Computed values

r2SCAN+rVV10 gives the band of the umbrella of CH3 bonded to C (mixed with the wag of CH2 bonded to C and O; 2 modes per cell) at the reacting site after the step O-H* + SiMe3(OEt) → O-SiMe2(OEt)* + CH4 on α-cristobalite SiO<sub>2</sub>(101) surface with 4.9 single silanol groups per nm² (cell area 1.6 nm²) (remark: not checked against measurements; the product may have lower forms) an absolute IR intensity A per cell (E-field perpendicular to the surface) of 0.8 km/mol.